According to rev-vdW-DF2, Ge2As2Te5 (P-3m1, trigonal) (under biaxial strain of +2.4% in the (0001) plane) has an energy relative to the unstrained cell of 8.005 meV/atom and a mean in-plane stress, positive in tension of 1.829 GPa. According to MACE-MPA-0 (machine-learned potential), MnFeAl2Sn2 (P-4m2) (-3.6% biaxial strain in the (001) plane, other dimensions held) has an energy relative to the unstrained cell of 25.47 meV/atom and a mean in-plane stress, positive in tension of -7.287 GPa. At the PET-OMAD-S (machine-learned potential) level, Ta2CS (R-3m, rhombohedral) ((10-10)-plane biaxial strain: -3.6%, cell clamped out of plane) shows an energy relative to the unstrained cell of 57.64 meV/atom and a mean in-plane stress, positive in tension of -20.86 GPa. At the SevenNet-0 (machine-learned potential) level, Fe2Pt3 (R-3m, rhombohedral) (under biaxial strain of -1% in the (0001) plane) shows an energy relative to the unstrained cell of 6.464 meV/atom and a mean in-plane stress, positive in tension of -7.778 GPa.